First-principles data

1. a single Ru adatom at a close-packed step of Nb(110): DFT (PBEsol) (remark: the adatom is metastable, as it's lower once it enters or rearranges the surface) nearest-neighbor Nb distance at the step foot 2.37 Å, Bader charge at the step's foot -0.96 e, size of the Hirshfeld local spin moment at the step foot 0.00 Bohr magnetons